AcFO2Pb in P2_1/m, #11 by hybrid DFT (HSE06) -> computed minimum direct band gap 3.73 eV, computed band gap with SOC 3.53 eV, computed spin-orbit-corrected direct band-gap energy 3.64 eV
AgBr5CsLa in C2/c, #15 by hybrid DFT (HSE06) -> computed minimum direct band gap 4.30 eV, computed band gap with SOC 4.22 eV